Simulation summary

gas-phase dissociative electron attachment e⁻ + Hacac → CH3CCHC(O)CH3 + OH⁻, parent molecule: acetylacetone (enol) | CCSD(T)//ωB97X-D3(BJ) (remark: not checked against measurements) | thermochemical threshold energy at 0 K 3.30 eV
a single Ir adatom at a B step (with a triangular microfacet), with Ta in every second site of its edge, of Ir(111) | transition-state theory on PBEsol with r2SCAN+rVV10's prefactor (remark: the same calculation in r2SCAN+rVV10 missed its lab check on barriers; the added element's arrangement is assumed) | rate per path of hopping along the step's foot (25 °C) 9.4e-08 s⁻¹ | rate per path of hopping along the step's foot (100 °C) 0.00068 s⁻¹ | rate per path of hopping along the step's foot (250 °C) 17 s⁻¹ | rate per path of hopping along the step's foot (400 °C) 4700 s⁻¹
InGaZnO$_{4}$ in the amorphous phase, O atom (bonded to 1 In, 1 Ga and 1 Zn; 3.21 Å from the defect) at an O vacancy holding one H (charge -1; as H on metal; the missing O was bonded to 3 In and 1 Ga; nearest metals Ga at 1.5 Å, Zn at 1.9 Å, Ga at 2.2 Å, Zn at 3.2 Å and Ga at 3.3 Å) | r2SCAN meta-GGA (remark: not checked against measurements; a learned potential made the glass; metals trap two of the electrons, and in HSE06 such forms are almost never as stable as charge +1; without the cell's charged background, about 0.2 eV higher per unit of positive charge; with the core hole its sign may differ) | initial-state O 1s binding-energy shift (relative to its element's mean in the defect-free film) -0.07 eV | initial-state O 1s binding-energy shift (relative to the same atom without the defect) -0.11 eV
gamma titanium aluminide, (001) top surface, current along [100], single crystal with fully diffuse surfaces | r2SCAN + a Boltzmann size-effect model (remark: not checked against measurements; its bulk resistivity comes from a calculation that missed its lab check) | square-wire resistivity at 295 K (5 nm wide) 27.0 μΩ cm | square-wire resistivity at 295 K (10 nm wide) 20.6 μΩ cm | square-wire resistivity at 295 K (20 nm wide) 17.2 μΩ cm
perovskite SrTiO$_{3}$/LaScO$_{3}$ (110) superlattice, 1 and 1 cation planes in turn, stress-free, space group P21, pseudocubic axes a ≤ b | PBEsol on r2SCAN+rVV10 geometries (remark: not checked against measurements) | mean Born effective charge of O along a -2.83 e | mean Born effective charge of O along b -2.93 e | mean Born effective charge of O along c -2.77 e
gas-phase dissociation HtBu-amd⁺ → tBu-amd⁺ (rearranged) + H, parent molecule: N,N'-di-tert-butylacetamidine | ωB97M-V//ωB97X-D3(BJ) (remark: not checked against measurements) | dissociation energy at 0 K 1.97 eV
2×1 reconstruction of the Si$_{0.5}$Ge$_{0.5}$ (100) surface terminated with one hydrogen per dimerized atom, reaction Si-H* + AsH3 → Si-AsH2* + H2, 1.22 nm² cell | ωB97M-V//r2SCAN+rVV10 (remark: not checked against measurements; one random arrangement of the alloy) | reaction energy (from the separated reactants to the adsorbed products) -0.40 eV | reaction energy (from the separated reactants to the separated products) -0.36 eV | desorption energy of the gaseous product 0.04 eV
aqueous conversion of [Hf(C2O4)(OH)4]²⁻ (distorted octahedral, singlet, ligand bound by 2 carboxyl O) to [Hf(C2O4)(OH)4(H2O)]²⁻ (pentagonal bipyramidal, singlet, ligand bound by 2 carboxyl O), balanced by liquid water; ligand, in any protonation state: oxalate | LC-ωPBE-D3(BJ)/SMD//B3LYP-D4 with no outer waters (remark: not checked against measurements) | standard Gibbs energy change at 25 °C 30.0 kJ/mol
single Cl-for-O substitution in an amorphous oxide with cation composition In:Ga:Zn = 1:1:2, at an O site originally bonded to Zn at 1.98 Å, In at 2.11 Å, Zn at 2.13 Å, In at 2.21 Å | DD-PBE0 (remark: a learned potential made the glass; not checked against measurements; one site in one model) | reaction energy of filling the O vacancy (negative if favourable) (from ½Cl2, charge 0 when empty and +1 when filled, Fermi level at the conduction band minimum) -1.31 eV | reaction energy of filling the O vacancy (negative if favourable) (from ½Cl2, charge +2 when empty and +1 when filled, Fermi level at the conduction band minimum) -2.89 eV
hydrogen loss from adsorbed PH$_{2}$ (PH$_{2}$* → PH* + H*) on the Ni/Si-terminated NiSi(010) slab with bulk axes b < a < c | harmonic transition-state theory on RPBE//rev-vdW-DF2 | log10 of the forward rate constant in s⁻¹ (200 °C) 11.4 | log10 of the forward rate constant in s⁻¹ (300 °C) 11.6 | log10 of the forward rate constant in s⁻¹ (400 °C) 11.8 | log10 of the backward rate constant in s⁻¹ (300 °C, per site at unit coverages) 6.6
amorphous Ga$_{2}$O$_{3}$ containing an H_i defect, 180-atom sample no. 8, Fermi level at the conduction band minimum, against ½H2 | HSE06 hybrid DFT (remark: a learned potential made the glass; not checked against measurements) | formation energy at the most stable site (charge +1) 0.00 eV | formation energy at the most stable site (charge -1, counting only the hydride at -1) 0.23 eV
Hf$_{0.5}$Zr$_{0.5}$O$_{2}$:(Ca,Nb) in the polar Pca2₁ phase, on 6.25% and 12.5% of cation sites respectively, stress-free, one quasi-random Hf13Zr13Nb4Ca2O64 cell, uniform polarization reversal with the polar and spacer layers swapping roles | HSE06 on r2SCAN+rVV10 geometries (remark: not checked against measurements) | switching barrier 46.1 meV per formula unit
C15 Al$_{2}$Sc (Fd$\bar{3}$m), (111) top surface, current in that plane and perpendicular to [10-1], single crystal with fully diffuse surfaces | r2SCAN + a Boltzmann size-effect model (remark: not checked against measurements; its bulk resistivity comes from a calculation that missed its lab check) | thin-film resistivity at 295 K (5 nm thick) 28.9 μΩ cm | thin-film resistivity at 295 K (10 nm thick) 22.5 μΩ cm | thin-film resistivity at 295 K (20 nm thick) 19.1 μΩ cm
InAl7N8 (Cm), As on N's site, an ordered alloy, on the 2a site with 4 Al neighbours at a mean 1.94 Å | DD-RSH-CAM | distance from the As atom to its nearest neighbour, Al (charge 0) 2.29 Å | displacement of the As atom from the lattice site (charge 0) 0.10 Å
gaseous VOBr, name: bromooxovanadium | ωB97X-D3(BJ) | Hirshfeld charge on the V atom 0.64 e | Hirshfeld charge on the O atom -0.36 e | Hirshfeld charge on the Br atom -0.27 e | Hirshfeld spin population on the V atom 2.14 | Hirshfeld spin population on the O atom -0.15 | Hirshfeld spin population on the Br atom 0.02
Ruddlesden-Popper Sr3Ti2O7 with 2 Al for Ti and 1 O vacancy in 2 formula units, lowest arrangement found, stress-free, space group Cmmm, the ideal Ruddlesden-Popper cell's axes a ≤ b | DFT (PBEsol) (remark: not checked against measurements) | lattice constant a 3.808 Å | lattice constant b 3.808 Å | lattice constant c 20.254 Å | volume per formula unit 146.88 Å³ | mean bond angle at the anions that join octahedra 167.7 degrees
bare alpha-Al$_{2}$O$_{3}$ (0001), surface Al atom (bonded to 3 O, and to Cl of the adsorbate; 0.5 Å above the adsorbate-free surface's top heavy atom; one of 2 alike) beside the adsorbed product of the step HfCl3* → HfCl2* + Cl* (earlier: HfCl4 dissociates at its bond to Cl), coverage 0.73 per nm² | PBEsol ΔSCF on r2SCAN+rVV10 geometries (remark: its lab check passed, but had no case like this; its calibration, in a metal, may not carry over; the product may have lower forms) | core-level Al 2p3/2 binding energy (from the vacuum level of the adsorbate-free surface, calibrated to one measured line) 77.87 eV
pristine Cu(111), ordered monolayer of the carboxylic acid C5H10O2 (R-COOH → RCOO* + ½ H2, R = butyl), 3.64 molecules per nm², 1 per cell | rev-vdW-DF2 (remark: this kind of calculation missed its lab check) | monolayer thickness (from the uncoated surface's top atom to the molecules', not counting H) 5.6 Å
V_O with added H near the a-Al$_{2}$O$_{3}$/a-In$_{3}$GaZn$_{2}$O$_{8}$ interface, 1.3 Å into the amorphous In3GaZn2O8 from interface 1 | HISS (remark: one site in one model; shallow levels aren't counted; the passivant doesn't stay bonded at the defect; includes a wider rearrangement of the stack) | stable charge across the gap of amorphous In3GaZn2O8 3 e
H at the (11$\bar{2}$3)[1$\bar{1}$00] symmetric tilt grain boundary in hcp Ru, interstitial, 1.21 solute atoms per nm² | PBEsol + Landauer transport (remark: the same calculation in r2SCAN missed its lab check on pure metals' clean boundaries; may not be converged) | specific resistance added to the clean boundary's -0.006 fΩ m² | specific resistance 0.641 fΩ m² | mean electron reflection probability 52.6 % | Landauer conductance per area 0.8200 ×10¹⁵ S/m²
reactant complex of the gas-phase ligand exchange Si(CH3)3(N(CH3)2) + Zn(C2H5)2 → Si(CH2CH3)(CH3)3 + Zn(N(CH3)2)(C2H5), singlet | ωB97M-V//ωB97X-D3(BJ) (remark: not checked against measurements) | enthalpy at 298 K relative to the separated reactants -40.6 kJ/mol
silicon (100) surface in the 2×1 reconstruction with one chlorine atom bonded to each dimer atom, Br atom (bonded to Si of the surface) of reacted HfBr4 (split into Br3ClHf (with Cl from the slab, with no bond to the surface) and Br (on Si)), coverage 0.85 per nm² | r2SCAN ΔSCF on r2SCAN+rVV10 geometries (remark: not checked against measurements; other products may be lower) | core-level Br 3d5/2 binding-energy shift (relative to Br bonded to Hf in gaseous HfBr4) -1.51 eV | initial-state part of the Br 3d5/2 shift (relative to Br bonded to Hf in gaseous HfBr4) 0.19 eV | final-state (screening) part of the Br 3d5/2 shift (relative to Br bonded to Hf in gaseous HfBr4) -1.70 eV
SO$_{2}$ on α-cristobalite SiO$_{2}$(101) with 4.9 single silanols per nm², coverage 0.61 per nm², intact | RPBE-D3//r2SCAN+rVV10 (remark: the same calculation in r2SCAN+rVV10 missed its lab check) | adsorption energy (negative if bound) -0.40 eV
aqueous cleavage of the Si-N bond of Si(SiH3)(NH2)2-NHSiH3 (a cluster model of silicon-rich nitride) by water (helped by H3PO4), 3 further explicit waters, etchant at 1 mol/L, associative path | LC-ωPBE-D3(BJ)/SMD//B3LYP-D4 (remark: this method missed its lab check; probably overstates the barrier, as another protonated group would leave first; ωB97M-V's Si-N barriers are far below those from measured etch rates) | Gibbs energy barrier at 25 °C (largest rise from the reactants or any minimum reached first, even off the path) 62.5 kJ/mol | log10 of the Eyring rate per bond in s⁻¹ (25 °C, 1 mol/L of etchant) 1.9
H$_{2}$O on hydroxylated anatase TiO$_{2}$(001) with 4.7 terminal OH per nm², coverage 0.78 per nm², intact | RPBE-D3//r2SCAN+rVV10 (remark: not checked against measurements; the real surface's reconstruction is left out) | adsorption energy (negative if bound) -0.61 eV
single Pt atom on freestanding pristine monolayer 1H-MoS$_{2}$ | RPBE on r2SCAN+rVV10 geometries (remark: not checked against measurements) | barrier to pass through the sheet from where it lands 5.10 eV
splitting of SiF$_{3}$-OH at its Si-O bond by H$_{3}$PO$_{4}$ with water as the solvent, 3 further explicit waters, etchant at 1 mol/L, associative path | LC-ωPBE-D3(BJ)/SMD//B3LYP-D4 (remark: this method missed its lab check; in ωB97M-V/SMD it lies below a neighboring minimum, so is no barrier from that side) | Gibbs energy of the third transition state relative to the separated reactants (H transfer, 25 °C) 12.4 kJ/mol
transition state of the gas-phase oxidative addition MoCp(CO)(NO) + H2 → MoH2Cp(CO)(NO), quintet path, step 2 of 2 | ωB97X-D3(BJ) | H-H distance (bond that the reaction breaks) 1.32 Å | H-H Mayer bond order (bond that the reaction breaks) 0.18 | Mo-H distance (bond that the reaction forms) 1.69 Å
polar o-Hf$_{0.5}$Zr$_{0.5}$O$_{2}$ with 6.25% of the cations replaced by Mg and 3.12% of the O sites left vacant as compensation, stress-free, one quasi-random Hf15Zr15Mg2O62 cell | DFT-LDA (remark: not checked against measurements) | lattice constant a 5.167 Å | lattice constant b 5.002 Å | lattice constant c 5.030 Å
the gas-phase dissociation Pt(OH)2⁺ → Pt(OH)⁺ + OH | ωB97M-V//ωB97X-D3(BJ) (remark: not checked against measurements; a ground state's spin is unsure) | dissociation energy at 0 K 2.92 eV
incorporated water (one molecule, as H2O or two hydroxyls) in amorphous In-Ga-Zn-O with [In]:[Ga]:[Zn] = 1:2:1, at a site beside a void where it rests at charge 0 as two hydroxyls, with O bonded to Ga at 2.06 Å, In at 2.19 Å, In at 2.39 Å, and O bonded to Ga at 1.90 Å, Zn at 2.20 Å, Zn at 2.32 Å | r2SCAN meta-GGA (remark: a learned potential made the glass; not checked against measurements, and a related check on crystals missed; one site in one model; includes a lasting rearrangement of the glass) | energy as two hydroxyls less that as the whole molecule -0.92 eV
amorphous In-Zn oxide (In:Zn = 1:2), O atom (bonded to 1 In and 3 Zn; 3.40 Å from the defect) at interstitial H (charge +1; as a hydroxyl; nearest metals Zn at 2.4 Å, Zn at 2.6 Å, Zn at 2.6 Å, Zn at 2.6 Å and Zn at 2.7 Å) | r2SCAN meta-GGA (remark: not checked against measurements; a learned potential made the glass; the structure isn't a minimum in HSE06; without the cell's charged background, about 0.2 eV higher per unit of positive charge; with the core hole its sign may differ) | initial-state O 1s binding-energy shift (relative to its element's mean in the defect-free film) 0.31 eV | initial-state O 1s binding-energy shift (relative to the same atom without the defect) -0.13 eV